Simulation summary

* Y2Co2In in C2/c: PBEsol Poisson's ratio (Hill average) 0.327, longitudinal speed of sound in a polycrystal 4.532 km/s, transverse speed of sound in a polycrystal 2.298 km/s, elastic Debye temperature 286.7 K
* Pb5SnS6 in C2/m, (010) face, 18.7 Å thick film: LDA (remark: doubtful: the gap is so narrow that the bands may be crossed or inverted) computed band gap 0.1 eV
* NbVW in Imma, neutral V vacancy, 36-atom cell: HSEsol density of states within about 0.4 eV of the Fermi level 0.447 states/eV per atom
* TaNb3Ru4 in P4/mmm, (110) face, 8.6 Å thick film: PBEsol work function 4.7 eV
* Cs2K2OsO4 in C2/m, (010) surface, 6.4 Å film: r2SCAN+D3(BJ) largest spin moment on one atom 0.875 μB
* kesterite-type Cu2ZnGeTe4, Cr substituting for Cu (site 2 of 2), 1-in-8 replacement: r2SCAN lattice constant a 6.066 Å, lattice constant c 12.01 Å, mean distance from the doped site to its 4 nearest neighbours 2.704 Å, change in volume per atom 1.549 %
* VPt4S3Se7 in Cm: LDA density of states within about 0.4 eV of the Fermi level 0.377 states/eV per atom, spin polarisation near the Fermi level 45.65 %, largest spin moment on one atom 1.283 μB
* Ti5GaSi2 in I4/mcm: r2SCAN lattice constant a 6.614 Å, lattice constant c 11.42 Å
* RhPdCu6 in P4/mmm, neutral antisite Rh on the Cu sublattice (next to 8 Cu, 2 Pd and 2 Rh), pure-element reservoirs, 32-atom supercell: OFR2 (remark: doubtful: it includes the strain energy of another functional's geometry) defect formation energy 0.4 eV
* V5Ir in Cmmm, (010) face, 12.5 Å thick film: HSEsol density of states within about 0.2 eV of the Fermi level 0.691 states/eV per atom
* LaPd2SbP in Cmme, Cu substituting for Pd (5-fold site), 1-in-12 replacement: PBEsol density of states within about 0.4 eV of the Fermi level 0.399 states/eV per atom
* MgZnTe2 in I-42d, (110) face, 20.0 Å thick film: r2SCAN ionization energy 5.8 eV